We ran r2SCAN-D4/SMD//B3LYP-D4 on NH₃-mediated hydrolytic rupture of the Si-H bond in Si(OSiH₃)₂(SiH₃)-H (aq), a cluster model of the native oxide on Si (3 further explicit waters, etchant at 1 mol/L, associative path) (remark: this method missed its lab check) and found that its Gibbs energy change ΔG for forming the prereaction complex from the separated reactants at 25 °C is 33.8 kJ mol⁻¹, its activation free energy ΔG‡ from the isolated reactants to TS1 at 25 °C (H transfer with formation of the Si-O bond) is 37.9 kJ mol⁻¹, its ΔG(INT) vs. separated reactants (adduct, 25 °C) is 24.0 kJ mol⁻¹, its G_rel of the second TS (Si–H bond rupture with H transfer, 25 °C, zero at the isolated reactants) is 41.9 kJ mol⁻¹ and its ΔGPC relative to isolated reactants (T = 25 °C) is -90.0 kJ mol⁻¹.

We ran r2SCAN on the As(O) defect in m-zirconia (on the O site with 3 Zr neighbours at a mean 2.09 Å, net spin 0 μB at charge +7 and 1 μB at charge +6) (remark: it has rearranged away from the named sites; one charge is never the lowest (negative U); an unsure charge correction; this method missed its lab check) and found that its transition level ε(+6/+7) measured from the VBM is 1.42 eV and its transition level ε(+6/+7) measured down from the CBM is 2.73 eV.

We ran HSE06 on the Ag(Hf) defect in ordered Hf₀.₅Zr₀.₅O₂ (Pc) (polar orthorhombic phase, Hf and Zr in alternate (001) planes, charge +1, spin 1, about C1 symmetry, nucleus: O with 2 Zr at 2.18 to 2.27 Å, 1 Hf at 2.24 Å, 1 O at 2.35 Å and 1 Ag at 2.52 Å, with the most spin) (remark: a lower, rearranged state exists) and found that its Fermi contact hyperfine coupling a_iso of ¹⁷O is -23.7 MHz, its ¹⁷O dipolar hyperfine coupling T (A∥ = a_iso + 2T) is -57.1 MHz, its electric quadrupole interaction constant eQV_zz/h of O-17 is -12.8 MHz, its electric field gradient asymmetry parameter is 0.12, its Voronoi spin population of the atom is 0.737 electrons and its l = 0 projected spin population in the atom's PAW sphere is 0.011 electrons.

We ran r2SCAN on a free-standing 1.36 nm diameter [110] nanowire of Al3Zr (I4/mmm) (D023 structure, 48 atoms per repeat, as Al36Zr12) and found that its fraction of bulk bonds broken in the ideal cut (bond cutoff 3.4 Å) is 19 % and its fraction of undercoordinated atoms in the ideal bulk-cut structure is 58 %.

We ran rev-vdW-DF2 on Rh(EtCp)(CO)2 adsorbed on Rh(111) precovered with 7.6 CO per nm² (1.57 nm² cell) and found that its nearest-neighbor distance from adsorbate Rh to surface Rh is 2.61 Å, its d_min(C–Rh), adsorbate C to surface Rh is 1.94 Å, its longest C-C bond length in the adsorbate is 1.54 Å, its longest Rh-C bond length in the adsorbate is 2.29 Å and its C–O bond length in the adsorbate is 1.17 Å.

When an O atom (bonded to H and P; donating an H bond to F) of intact adsorbed BuPO3H2 on amorphous SiO₂ with a surface fluorine density of 4.1 nm⁻² (coverage 0.69 per nm²) is calculated with r2SCAN ΔSCF on r2SCAN+rVV10 geometries (remark: not checked against measurements; one small patch, and a learned potential made the glass; the surface is metastable, as it has a lower form), the core-level O 1s binding-energy shift (relative to O bonded to H and P in gaseous BuPO3H2) is 0.95 eV, the initial-state part of the O 1s shift (relative to O bonded to H and P in gaseous BuPO3H2) is 1.87 eV and the final-state (screening) part of the O 1s shift (relative to O bonded to H and P in gaseous BuPO3H2) is -0.92 eV.

When dinickel silicide (Ni₂Si) (Pnma) (Co2Si-type structure, axes b < a < c, in tension along [100], other stresses relaxed) is calculated with r2SCAN, the stiffness of the softest long-wavelength acoustic mode at a tensile strain of 6.2% is 12.4 GPa.

We ran HISS on the As_Al substitutional defect near the Al₂O₃/In₀.₅Ga₀.₅As(001) interface (cation-terminated In₀.₅Ga₀.₅As face) (2.1 Å into the amorphous Al2O3 from interface 1, the upper cation-terminated (001) face of In0.5Ga0.5As against Al2O3, at a site bonded to 6 O) (remark: one site in one model; includes a wider rearrangement of the stack; not converged with the cell's size; the same calculation in HSE06 missed its lab check) and found that its effective correlation energy U_eff at charge state +1 is -1.90 eV.

When a Si atom (bonded to 3 O at 1.67 to 1.70 Å and 1 Hf at 2.79 Å; 2.8 Å from the defect's centre; 0.9 Å into the amorphous SiO2 from the interface) at an O vacancy with added H (charge -1; 1.6 Å into the amorphous HfO2 from the interface) in a stack of amorphous HfO₂ film on amorphous SiO₂ is calculated with HSE06 ΔSCF (remark: atoms' shifts narrowly missed their lab check; one small model of the interface; includes a wider rearrangement of the stack; atoms move off their sites; the frozen core made Si's shifts 12% too large in test molecules), the Si 2p chemical shift relative to the same atom in the absence of the defect is -1.73 eV.

We ran DD-PBE0 on HSE06 geometries on W on Hf's site in HfO2 (Pca21) (charge -2, spin 1, about C1 symmetry, nucleus: Hf with 7 O at 2.08 to 2.27 Å, 3.78 Å from the atom with the most spin) (remark: this charge is never the stable one; the electron may be partly the host's own) and found that its Voronoi spin population of the atom is 0.006 electrons.

We ran r2SCAN on polar orthorhombic ZrO₂ (space group Pca2_1) with 12.5% of the cations replaced by Sc and 6.25% by Mo (stress-free, one quasi-random Zr26Sc4Mo2O64 cell, single domain, axis 1 the long one and 3 along the polarization as counted from fluorite) (remark: not checked against measurements) and found that its elastic stiffness C11 is 265 GPa, its elastic stiffness C22 is 340 GPa, its elastic stiffness C33 is 351 GPa, its elastic stiffness C23 is 103 GPa, its elastic stiffness C13 is 63 GPa and its elastic stiffness C12 is 90 GPa.

When c-Ge (Fd-3m) containing 1.4×10²¹ Mg atoms per cm³ on lattice sites (3.12 at.%) (periodic array of neutral dopants, at the undoped r2SCAN lattice, no spin-orbit coupling, conduction band edge taken at L) is calculated with LAK on r2SCAN geometries (remark: not checked against measurements), the doping shift ΔEv of the lowest-energy component of the split VB edge is -0.828 eV, the spectral weight w of the lowest-lying state split from the VB edge is 15 %, the doping-induced shift of the second-lowest VBM-derived level is 0.351 eV and the VBM spectral weight (second split component from the bottom) is 82 %.

We ran ωB97M-V//ωB97X-D3(BJ) on the gas-phase dissociative ionization e⁻ + Ti(NMe2)3(O2CH) → Ti(NMe2)2(O2CH) + NMe2⁺ (rearranged) + 2 e⁻ (remark: not checked against measurements) and found that its thermochemical reaction threshold ΔE(0 K) is 8.52 eV.

When the Oᵢ defect in ordered Mg₀.₁₂₅Zn₀.₈₇₅Se (F4̄3m) (an ordered alloy, with the pure elements as reservoirs) is calculated with HSE06 (remark: a lower state may be missing; not checked against measurements), the midgap formation energy is -0.02 eV, the most stable charge state with the Fermi level at midgap is 0.00 e, the E_form at the VBM (q = 0) is -0.02 eV and the E_form at the VBM (q = -2) is 3.44 eV.

We ran r2SCAN on the (V(O) + Zn(Ga)) complex in beta-gallium oxide (C2/m) (charge -1, on the O site with 3 Ga at 1.84 to 1.94 Å and the Ga site with 6 O at 1.94 to 2.07 Å) (remark: the vacancy's electrons may be shared out unevenly) and found that its average Bader charge of 2 O atoms 3.6 Å from the defect center is -1.30 e and its average Bader charge of 2 O atoms 3.8 Å from the defect center is -1.31 e.

When outward migration of atomic hydrogen at the aluminum-terminated (100) surface of RuAl (the most weakly bound atom of an adsorbed layer of 9.8 H atoms/nm² (7 per cell), with the others left on the surface, from its most stable site 2.15 to 4.3 Å deep to that up to 2.15 Å deep) is calculated with r2SCAN+rVV10 on rescaled rev-vdW-DF2 geometries (remark: not checked against measurements; not the effective barrier, as the route passes a lower minimum that would trap the atom), the transition-state energy relative to the initial state, excluding zero-point energy is 0.32 eV.

When a Ga atom (bonded to 5 O; to 4 O without the defect; 2.32 Å from the defect) at interstitial H (charge -1; as a hydroxyl; nearest metals Ga at 2.3 Å, Ga at 2.5 Å, Ga at 2.6 Å, Ga at 2.7 Å and Ga at 2.9 Å) in amorphous indium gallium oxide with an atomic In:Ga ratio of 1:5 is calculated with r2SCAN (remark: such values missed their lab check; a learned potential made the glass; metals trap two of the electrons, and in HSE06 such forms are almost never as stable as charge +1; includes a lasting rearrangement of the glass), the ⁷¹Ga C_Q is 8.2 MHz and the quadrupolar asymmetry parameter ηQ is 0.61.

When the band of the antisymmetric N-H stretch of NH2 bonded to Hf (3 modes per cell) at the reacting site before the step N-H* + N-Hf(NH2)3* → (N)2Hf(NH2)2* + NH3 (earlier: HfCl4 binds at N-H and loses Cl as HCl, then NH3 replaces the grafted group's Cl with NH2, releasing HCl (three times)) on β-Si₃N₄(0001) functionalized with NH₂ at 6.0/nm² and NH at 6.0/nm² (1.5 nm² cell) is calculated with PBEsol (remark: such values missed their lab check in r2SCAN+rVV10), the harmonic vibrational frequency (intensity-weighted average) is 3484 cm^-1.

When an intermediate complex in the ligand exchange HfI₄ + TiCl₄ → HfClI₃ + TiCl₃I in the gas phase (singlet, with both the old and the new bonds) is calculated with ωB97X-D3(BJ), the entropy with respect to the infinitely separated reactants (298 K, 1 bar) is -151.4 J/(mol K) and the Σq_Hirshfeld (atoms of reactant 1) is 0.08 e.

When a shorted capacitor of wurtzite Al0.67Sc0.33N (0001) between Ti-ended TiN(111) electrodes (8 cation planes thick, ordered alloy with zigzag chains of the rarer cation, rock-salt TiN strained to fit the film, abrupt single-domain model, with Hf in place of all the outermost cations at its top interface, polarized toward the top interface) is calculated with r2SCAN+rVV10 (remark: not checked against measurements), the bulk ⟨Δz⟩ (mean out-of-plane polar cation–anion offset) is 0.50 Å.

We ran r2SCAN-D4/SMD//B3LYP-D4 on the reaction Si(OH)₃-SiH₂BH₃⁻ + HF₂⁻ in water that cleaves the Si-Si bond (cluster model of B-doped silicon) (3 further explicit waters, etchant at 1 mol/L, an alternative to the lowest path found, associative path) (remark: this method missed its lab check; continuum solvation is poor at so high a charge) and found that its ΔG‡(25 °C, largest rise from reactants or any earlier minimum) is 115.4 kJ mol⁻¹.

We ran r2SCAN+rVV10 on partially F-substituted Si(100)-(2×1):Br (one Br per dimer atom, 1.7 Br nm⁻² exchanged for F) (1.18 nm² cell) (remark: from a provisional projection) and found that its back-bond strength as mean ICOHP before modification, Si–Si bonds that stay intact at surface Si bonding to 1 added F is -5.28 eV and its mean ICOHP of the intact Si–Si back bonds after modification, for surface Si bonded to 1 added F is -5.45 eV.

When the reaction SiH3Cl* → SiH2Cl* + H* on Si-terminated MnP-type RhSi(011) (axes b < a < c) precovered with 4.4 CH2CHCH2 per nm² (1.58 nm² cell) is calculated with r2SCAN+rVV10//rev-vdW-DF2 (remark: the same calculation in rev-vdW-DF2 missed its lab check on clean surfaces' barriers; the layer rearranges into a higher form than its reference, and a lower one may exist; DFT didn't follow the whole path), the Ea of the reverse step, with the products adsorbed apart as the reference is 1.67 eV and the transition-state energy relative to the gas-phase reactant is 0.43 eV.

We ran transition-state theory with Eckart tunneling on ωB97M-V//ωB97X-D3(BJ) on the gas-phase reaction Hf(CH3O)(MeCp)2(CH3) + B(OH)(OSiH3)2 → Hf(OB(OSiH3)2)(CH3O)(MeCp)2 + CH4 (second reactant: a molecular model of boron's hydroxyl; surface modeled: silica) (remark: not checked against measurements; another of the model's groups binds in the highest saddle, which may lie too low) and found that its log10 k_HPL at 100 °C (k in cm³/molecule/s) is -20.5, its log10 k_HPL at 200 °C (k in cm³/molecule/s) is -20.1, its log10 k_HPL at 300 °C (k in cm³/molecule/s) is -19.7 and its log10 k_HPL at 400 °C (k in cm³/molecule/s) is -19.5.

When an O atom (neighbours Zn at 1.91 Å (which has 4 O), Zn at 1.93 Å (4 O), In at 2.02 Å (5 O)) in amorphous In-Zn oxide (In:Zn = 1:5) (defect-free, quenched sample 6) is calculated with r2SCAN ΔSCF (remark: not checked against measurements; a learned potential made the glass), the O 1s binding energy relative to the average for oxygen in the defect-free film is -0.57 eV.

When the (Zn(Al) + Zn(Al)) complex in wurtzite aluminum nitride (P6₃mc) (in its lowest form at each charge) is calculated with HSE06 (remark: not checked against measurements), the transition level ε(-1/0) measured from the VBM is 0.71 eV, the pressure coefficient of the (0/-1) transition level relative to the valence band maximum is -3 meV/GPa and the linear pressure coefficient of E_CBM − ε(0/-1) is 47 meV/GPa.

When an O atom (of a hydroxyl; neighbours Zn at 1.93 Å (which has 4 O), Zn at 1.97 Å (3 O); H at 0.971 Å; 0.97 Å from the defect) at interstitial H (charge -1; as a hydroxyl; nearest metals Zn at 2.4 Å, Zn at 2.5 Å, Zn at 2.6 Å, Zn at 2.6 Å and Ga at 3.2 Å) in amorphous gallium zinc oxide with an atomic Ga:Zn ratio of 1:2 is calculated with LAK on r2SCAN geometries (remark: such values missed their lab check; a learned potential made the glass; metals trap two of the electrons, and in HSE06 such forms are almost never as stable as charge +1; includes a lasting rearrangement of the glass), the nuclear quadrupole coupling constant C_Q of ¹⁷O is -6.85 MHz and the quadrupolar asymmetry parameter ηQ is 0.33.

We ran r2SCAN+rVV10 on indium-doped ZrO₂ in the polar Pca2_1 phase, In on 6.25% of cation sites with compensating V_O on 1.56% of O sites ((001) film at 0% biaxial strain, one quasi-random Zr30In2O63 cell, uniform polarization reversal through the tetragonal structure) (remark: not checked against measurements) and found that its transition-state energy for polarization switching, relative to the initial polar state is 31.8 meV per formula unit, its reaction energy of polarization switching, E_final − E_initial, without dopant rearrangement is 0.7 meV per formula unit and its spontaneous polarization Ps (half the switched charge along c) is 49.5 μC/cm².

We ran PBEsol on V(O)-mediated Cl(O) diffusion in alpha-quartz germanium dioxide (path: the lowest for long-range travel along one line, charge +3) (remark: the pair may not be bound; not checked against measurements) and found that its migration barrier Em is 2.18 eV.

We ran binary-encounter-Bethe (BEB) theory on G0W0 levels//ωB97X-D3(BJ) on gaseous LaCl2 (name: lanthanum dichloride) (remark: not checked against measurements) and found that its total EI cross section (8 eV) is 0.732 Å², its total EI cross section (10 eV) is 1.37 Å², its total EI cross section (12 eV) is 2.23 Å², its total EI cross section (15 eV) is 4.77 Å², its total EI cross section (20 eV) is 7.91 Å² and its total EI cross section (30 eV) is 11.4 Å².

When gaseous Hf(NMe2)3(NSi2H6) (name: tris(dimethylamido)(disilylamido)hafnium) is calculated with r2SCAN-D4//ωB97X-D3(BJ) (remark: not checked against measurements; the ion is at best metastable), the EA_adiab is -0.17 eV and the VDE of the anion is 1.05 eV.

We ran one-shot HSE06 on r2SCAN+rVV10 orbitals and geometries on a free-standing (100) film of 6 cation layers cut from cubic (fluorite, Fm-3m) CeO2 (at -2% biaxial strain, bare) (remark: not checked against measurements; one-shot gaps come out too wide in this compound; the k-mesh can miss a band edge) and found that its EA (bulk band edge, mean of both faces) is 3.70 eV.